First-principles data

Crystal & Case & Functional & Remark & Result \\
\hline
bare TiN(100) & C atom (bonded to 3 H and N; one of 2 alike) of intact adsorbed 1,3-dimethylimidazol-2-ylidene, coverage 0.86 per nm² & RPBE ΔSCF on r2SCAN+rVV10 geometries & not checked against measurements; the hole is probably overscreened in this small cell & core-level C 1s binding-energy shift (relative to C bonded to 3 H and N in gaseous IMe, after adding the adsorbate-free surface's work function) -1.55 eV \\
bare Rh(111) & C atom (in C4MoO4; bonded to O and Mo; one of 2 alike) of reacted Mo(CO)6 (split into C4MoO4 (on Rh) and 2 × CO (on Rh)), coverage 1.01 per nm² & RPBE ΔSCF on r2SCAN+rVV10 geometries & not checked against measurements; other products may be lower & core-level C 1s binding-energy shift (relative to C bonded to O and Mo in gaseous hexacarbonylmolybdenum, after adding the adsorbate-free surface's work function) -3.12 eV \\
Ru(0001), with a quarter layer of O in hcp hollows (2×2) & C atom (bonded to 3 H and N; one of 3 alike) of intact adsorbed NMe3, coverage 0.99 per nm² & r2SCAN ΔSCF on r2SCAN+rVV10 geometries & not checked against measurements & core-level C 1s binding-energy shift (relative to C bonded to 3 H and N in gaseous NMe3, after adding the adsorbate-free surface's work function) -0.75 eV; initial-state part of the C 1s shift (relative to C bonded to 3 H and N in gaseous NMe3, after adding the adsorbate-free surface's work function) 1.44 eV; final-state (screening) part of the C 1s shift (relative to C bonded to 3 H and N in gaseous NMe3, after adding the adsorbate-free surface's work function) -2.19 eV \\
hydroxylated (-111) surface of monoclinic ZrO$_2$ with 4.5 bridging OH groups per nm² & C atom (in C6H17N2OZr; bonded to 2 H, N and C; one of 2 alike) of the adsorbed product of the step O-Zr(NEtMe)3* + H2O → O-Zr(NEtMe)2(OH)* + HNEtMe (earlier: Zr(NEtMe)4 binds at O-H and loses NEtMe as HNEtMe), areal coverage of 0.75 per square nanometer & PBEsol ΔSCF on r2SCAN+rVV10 geometries & not checked against measurements; the product may have lower forms & core-level C 1s binding-energy shift (relative to C bonded to 2 H, N and C in gaseous Zr(NEtMe)4) -0.29 eV \\
(101) face of alpha-cristobalite SiO$_2$ carrying 4.9 hydroxyls per square nanometre as single silanols & C atom (in C9H17N2O3Zr; bonded to H, 2 C and Zr; one of 5 alike) of the adsorbed product of the step O-Zr(C5H5)(NMe2)2* + O3 → O-Zr(C5H5)(NMe2)(NMeCH2-OOOH)* (earlier: ZrCp(NMe2)3 binds at O-H and loses NMe2 as HNMe2), areal coverage of 0.61 per square nanometer & PBEsol ΔSCF on r2SCAN+rVV10 geometries & not checked against measurements; the product may have lower forms & core-level C 1s binding-energy shift (relative to C bonded to H, 2 C and Zr in gaseous ZrCp(NMe2)3) 0.61 eV \\
monoclinic HfO$_2$(-111) hydroxylated to 2.3 bridged and 2.3 terminal OH groups/nm² & C atom (in C3H8HfN; bonded to 3 H and N) of the adsorbed product of the step O-H* + (O)2Hf(NEtMe)2* → (O)3Hf(NEtMe)* + HNEtMe (earlier: Hf(NEtMe)4 binds at O-H and loses NEtMe as HNEtMe, then the grafted group loses NEtMe as HNEtMe to another O-H), areal coverage of 0.76 per square nanometer & r2SCAN ΔSCF on r2SCAN+rVV10 geometries & not checked against measurements; the product may have lower forms & core-level C 1s binding-energy shift (relative to C bonded to 3 H and N in gaseous Hf(NEtMe)4) 0.05 eV; initial-state part of the C 1s shift (relative to C bonded to 3 H and N in gaseous Hf(NEtMe)4) 0.56 eV; final-state (screening) part of the C 1s shift (relative to C bonded to 3 H and N in gaseous Hf(NEtMe)4) -0.51 eV \\
β-Si$_3$N$_4$ (0001) surface without adsorbates & C atom (in C5H7O2; bonded to H and 2 C, and to Si of the surface) of reacted acetylacetone (enol) (split into C5H7O2 (on N and Si) and H (on N)), areal coverage of 0.67 per square nanometer & r2SCAN ΔSCF on r2SCAN+rVV10 geometries & not checked against measurements; the surface is metastable, as it has a lower form; other products may be lower & core-level C 1s binding-energy shift (relative to C bonded to H and 2 C in gaseous Hacac) -0.34 eV; initial-state part of the C 1s shift (relative to C bonded to H and 2 C in gaseous Hacac) 1.30 eV; final-state (screening) part of the C 1s shift (relative to C bonded to H and 2 C in gaseous Hacac) -1.64 eV \\
bare CoSi$_2$(111) slab whose topmost trilayer is Si–Co–Si & C atom (bonded to 3 H and N; one of 6 alike) of intact adsorbed HfCp(NMe2)3, areal coverage of 0.91 per square nanometer & PBEsol ΔSCF on r2SCAN+rVV10 geometries & not checked against measurements & core-level C 1s binding-energy shift (relative to C bonded to 3 H and N in gaseous HfCp(NMe2)3, after adding the adsorbate-free surface's work function) 0.06 eV \\